crystal  functional  remark  result
4H polytype of SiC containing 10^19.1 Al dopant atoms/cm³ after growth at 2175 °C in a 10^−1 bar hydrogen ambient with anion share 1  VASP (PBEsol)  hydrogen from H2 or its compound with the anion, whichever gives it the lower chemical potential  log₁₀(p/cm⁻³) 18.34; log₁₀(compensating charge density/cm⁻³) 15.02; log10 of the solubility limit in cm⁻³ 20.68; supersaturation Δμ -1.25 eV
sample of ZnTe grown at 1000 °C (anion share 1) with 10^18.85 Li and 10^20.7 S dopant atoms per cubic centimeter  VASP (PBEsol with hybrid band edges)  -  log₁₀(p/cm⁻³) 18.70; log₁₀(compensating charge density/cm⁻³) 18.01; supersaturation Δμ -0.0170 eV
WS2, doped with 10^20.55 cm⁻³ Ta, grown at 1100 °C with anion share 0.3  Ours   (r2SCAN)  -  log₁₀(p/cm⁻³) 20.55; supersaturation Δμ -0.203 eV
diamond (C) containing 10^17.4 B atoms/cm³ after growth at 1100 °C  VASP (PBEsol)  -  log₁₀(p/cm⁻³) 16.28; supersaturation Δμ -1.02 eV
Ge, doped with 10^17.5 cm⁻³ Ga, grown at 900 °C  VASP (PBEsol with hybrid band edges)  -  log₁₀(p/cm⁻³) 17.50; log10 of the solubility limit in cm⁻³ 20.67; supersaturation Δμ -1.31 eV
CuI:Li ([Li] = 10^18.5 cm⁻³, growth temperature 250 °C, anion share 0.6)  VASP (PBEsol with hybrid band edges)  -  log₁₀(p/cm⁻³) 18.59; acceptor energy level 0.150 eV; log₁₀(compensating charge density/cm⁻³) 17.28; supersaturation Δμ -0.288 eV
SnSe, doped with 10^19.6 cm⁻³ Na, grown at 550 °C with anion share 1  HSE (33% exact exchange) defect energies in mass action  -  log₁₀(p/cm⁻³) 19.63; log₁₀(compensating charge density/cm⁻³) 15.81; supersaturation Δμ -0.0525 eV
gallium-doped silicon grown at 650 °C with a dopant concentration of 10^20.2 cm⁻³  VASP (PBEsol with hybrid band edges)  -  log₁₀(p/cm⁻³) 20.17; supersaturation Δμ 0.557 eV
ZnTe:As ([As] = 10^17.45 cm⁻³, growth temperature 530 °C, anion share 0.47)  VASP (PBEsol with hybrid band edges)  -  log₁₀(p/cm⁻³) 17.36; acceptor energy level 0.0495 eV; log₁₀(compensating charge density/cm⁻³) 12.91; supersaturation Δμ -0.124 eV
GaP:Zn ([Zn] = 10^19.55 cm⁻³, growth temperature 1000 °C, anion share 0.6)  Ours   (r2SCAN)  -  log₁₀(p/cm⁻³) 19.55; acceptor energy level 0.0431 eV; log10 of the solubility limit in cm⁻³ 20.40; supersaturation Δμ -0.452 eV
10^15.7 cm⁻³ Li-doped CuInSe2 from growth at 640 °C, Cu share 0.8 and anion share 1  VASP (PBEsol with hybrid band edges)  -  log₁₀(p/cm⁻³) 17.18; acceptor energy level 0.0386 eV; log₁₀(compensating charge density/cm⁻³) 20.49; supersaturation Δμ -1.11 eV
beryllium-doped BP with a dopant concentration of 10^18.1 cm⁻³, annealed at 700 °C after growth at 1100 °C, an anion share of 0.3 and a hydrogen partial pressure of 10^−1 bar  VASP (PBEsol with hybrid band edges)  -  log₁₀(p/cm⁻³) 17.87; acceptor energy level 0.0792 eV; log10 of the solubility limit in cm⁻³ 19.11; supersaturation Δμ -0.530 eV
zinc-doped GaP with a dopant concentration of 10^17.2 cm⁻³, annealed at 500 °C after growth at 500 °C, an anion share of 0.6 and a hydrogen partial pressure of 10^−2 bar  Ours   (r2SCAN)  -  log₁₀(p/cm⁻³) 17.16; acceptor energy level 0.0431 eV; supersaturation Δμ -0.666 eV
GaSe:Cd ([Cd] = 10^17.75 cm⁻³, growth temperature 650 °C, anion share 1)  VASP (PBEsol with hybrid band edges)  -  log₁₀(p/cm⁻³) 16.61; acceptor energy level 0.177 eV; supersaturation Δμ 0.313 eV
zinc-doped GaSb with a dopant concentration of 10^20.2 cm⁻³, annealed at 350 °C after growth at 700 °C, an anion share of 0.6 and a hydrogen partial pressure of 10^−3 bar  VASP (PBEsol with hybrid band edges)  -  log₁₀(p/cm⁻³) 20.20; log₁₀(compensating charge density/cm⁻³) 17.43; supersaturation Δμ -0.103 eV
niobium-doped WSe2 with a dopant concentration of 10^19.85 cm⁻³, annealed at 425 °C after growth at 900 °C, an anion share of 0.3 and a hydrogen partial pressure of 10^−3.5 bar  HSE06 defect energies with mass action  -  log₁₀(p/cm⁻³) 19.07; log10 of the solubility limit in cm⁻³ 20.89; supersaturation Δμ -0.636 eV